DFT results

We ran r²SCAN on ZB AlN containing 4.17% magnesium and 4.17% hafnium (cation basis) (zero stress, one Al44Mg2Hf2N48 special quasirandom structure (SQS)) (remark: not checked against measurements) and found that its cell parameter a is 4.408 Å. We ran r²SCAN+rVV10//rev-vdW-DF2 on the deposition of WSi2(s) from W(C6H6)2(g) and 4 SiH3Cl(g), releasing 2 SiCl2(g), 6 C2H2(g) and 6 H2(g) (remark: this method missed its lab check, putting depositions too far uphill) and found that its reaction energy without zero-point or thermal corrections is 14.29 eV, its ΔG at 200 °C with each gas at 1 bar is 7.12 eV, its ΔG at 300 °C with each gas at 1 bar is 5.79 eV and its ΔG at 400 °C with each gas at 1 bar is 4.44 eV. When interstitial molecular H2 in amorphous indium gallium oxide (In:Ga = 1:2) (electron chemical potential at the CBM, H2 gas reservoir) is calculated with HISS (remark: a learned potential made the glass; not checked against measurements), the standard deviation of the formation energy across sites next to voids where H2 remains intact (q = 0) is 0.11 eV. We ran transition-state theory on r²SCAN+rVV10 on the reaction Si-O + H2O → Si-OH + H-O of one molecule with one Si-O bond in amorphous organosilicate dielectric (SiCOH) containing one -CH3 group per silicon atom (simulated as Si22C22O33H66) (attack at the Si of one SiO3C1 unit, 1.63 Å bond taken as typical, leaving O shared by 2 Si with a bridging angle of 130°) (remark: not checked against measurements; the glass is a bond-switching model; no tunnelling or back reaction) and found that its pre-exponential factor including the ZPE term at 25 °C (log10 of the value in s⁻¹) is 13.0, its decadic logarithm of the rate coefficient in s⁻¹ for a molecule in the site neighbouring the bond at 400 °C is -0.3, its log10 of the reaction rate per bond in s⁻¹ at 400 °C, in equilibrium with the gas at 1 bar is -4.0, its pre-exponential factor including the ZPE term at 400 °C (log10 of the value in s⁻¹) is 12.0, its decadic logarithm of the rate coefficient in s⁻¹ for a molecule in the site neighbouring the bond at 900 °C is 4.6 and its log10 of the reaction rate per bond in s⁻¹ at 900 °C, in equilibrium with the gas at 1 bar is -0.1.